We ran DFT (r2SCAN) on an O atom (bonded to 1 Ga and 3 Zn; 2.65 Å from the defect) at an O vacancy holding one H (charge -1; as H on metal; the missing O was bonded to 2 In and 2 Zn; nearest metals Zn at 1.6 Å, Zn at 2.2 Å, In at 2.3 Å, In at 2.6 Å and Zn at 3.1 Å) in non-crystalline InGaZnO4 (remark: not checked against measurements; a learned potential made the glass; it may ionize in a larger cell; metals trap two of the electrons, and in HSE06 such forms are almost never as stable as charge +1; includes a lasting rearrangement of the glass; without the cell's charged background, about 0.2 eV higher per unit of positive charge; with the core hole its sign may differ) and found that its initial-state O 1s binding energy relative to the average for oxygen in the defect-free film is 0.72 eV and its initial-state oxygen 1s core-electron binding energy minus that of the same atom without the defect is 0.12 eV.